Computed values

Crystal & Space group & Functional & Result \\
\hline
Ag$_{2}$ZnSiS$_{4}$ & I$\bar{4}$2m & r2SCAN+SOC & effective mass of electrons 0.23 mₑ \\
Y$_{2}$SiTe & P4/mmm & LDA & E$_{f}$ -1.09 eV/atom \\